First-principles data

PET-MAD-S 1.6 (machine-learned potential) predicts that Si8Ge7C (space group F-43m) (biaxially strained by -1% in the (001) plane) has a strain energy per atom of 1.791 meV/atom and a mean biaxial stress (tension positive) of -1.503 GPa.

GGA-PBE predicts that PbGeP2 (space group P3m1) (biaxially strained by -3.6% in the (0001) plane, cell otherwise fixed) has a theoretical E_g of 0.00 eV.